Si at the Σ5 (210)[001] symmetric tilt grain boundary of Al (fcc), 1.12 solute atoms per nm² by RPBE (remark: the same calculation in r2SCAN missed its lab check) => impurity segregation energy at its preferred segregation site, relative to its preferred site in bulk aluminum (negative if bound) -0.26 eV